{"formula": "zinc-blende silicon carbide", "case": "complex formed by a boron-for-silicon substitution and a boron-for-silicon substitution (B_Si–B_Si), 3C polytype, charge state -1, point group Cs", "xc": "HSE06 at r2SCAN's lattice", "mean distance from B to 3 C neighbours (for the defect's B with the shorter distance to its nearest C) [Å]": 1.657, "bond length B-C (the 4th shortest at the defect) [Å]": 1.675}